According to HSE06 (relaxed in HSE06), an O vacancy in amorphous In-Ga-Sn oxide (In:Ga:Sn = 1:1:1) (remark: a learned potential made the glass; probably too shallow; leaves out levels buried in the valence band; some of its traps are shallow in r2SCAN, and may ionise in a larger cell) has a SD over sites of the filled KS defect level, q = 0 of 0.29 eV.